crystal  space group  theory  bulk modulus [GPa]
SrHfSe3  Cmcm  r2SCAN+rVV10  65
CrOsO4  Pnc2  r2SCAN+U  232
Fe6In7GaO21  P6_3/m  r2SCAN+U  189
Rh5Sn3  Pbam  DFT-r2SCAN  187
NaCu3MnTeO6  C2  r2SCAN+U  99
ReCo2Ir  Cmcm  DFT-r2SCAN  293
Ta4NiH5  F222  DFT-r2SCAN  208
PbSc2Se4  Pnma  r2SCAN+rVV10  63